Simulation summary

zinc-blende BePo (F-43m) was studied in DD-RSH-CAM with spin-orbit coupling, where its offset of the lowest direct gap above the band gap calculated with DD-RSH-CAM equals 0.34 eV.

Within DD-RSH-CAM with spin-orbit coupling, AsS2 (C2/m) is found to have an offset of the lowest direct gap above the band gap calculated with DD-RSH-CAM of 0.31 eV.

chalcopyrite BeGeP₂ was studied in DD-RSH-CAM with spin-orbit coupling, where its offset of the lowest direct gap above the band gap calculated with DD-RSH-CAM equals 0.25 eV.

Within DD-RSH-CAM, TmGaO₃ (thulium gallium oxide) (P6₃cm) (remark: 4f levels left out) is found to have an offset of the lowest direct gap above the band gap calculated with DD-RSH-CAM of 0.10 eV.

thortveitite (Sc₂Si₂O₇) was studied in DD-RSH-CAM, where its offset of the lowest direct gap above the band gap calculated with DD-RSH-CAM equals 0.11 eV.

BiZn₂VO₆ (bismuth zinc vanadium oxide) (P-1) was studied in DD-RSH-CAM with spin-orbit coupling, where its offset of the lowest direct gap above the band gap calculated with DD-RSH-CAM equals 0.00 eV.

Within DD-RSH-CAM with spin-orbit coupling, Ca₂CdSeS₂ (Cmcm) is found to have an offset of the lowest direct gap above the band gap calculated with DD-RSH-CAM of 0.48 eV.

Rb2GeSe3 (C2/m) was studied in DD-RSH-CAM with spin-orbit coupling, where its offset of the lowest direct gap above the band gap calculated with DD-RSH-CAM equals 0.09 eV.

Within DD-RSH-CAM with spin-orbit coupling, In₃AlO₆ (indium aluminum oxide) (R-3) is found to have an offset of the lowest direct gap above the band gap calculated with DD-RSH-CAM of 0.16 eV.

LaGaOSe₂ (Pca2₁) was studied in DD-RSH-CAM with spin-orbit coupling, where its offset of the lowest direct gap above the band gap calculated with DD-RSH-CAM equals 0.00 eV.

Within DD-RSH-CAM with spin-orbit coupling, Ga2TeSe2 (I41md) is found to have an offset of the lowest direct gap above the band gap calculated with DD-RSH-CAM of 0.04 eV.

SrBi₂O₄ (strontium bismuth oxide) (C2/m) was studied in DD-RSH-CAM with spin-orbit coupling, where its offset of the lowest direct gap above the band gap calculated with DD-RSH-CAM equals 0.15 eV.